Calculated properties

We ran DFT (PBEsol) on CdAg2GeTe2S2 in No. 5 (remark: doubtful: the cell and its end members may not have kept one structure) and found that its enthalpy of mixing ΔH_mix from the I-4 end members Ag2CdGeTe4 and Ag2CdGeS4 is 33.35 meV per atom.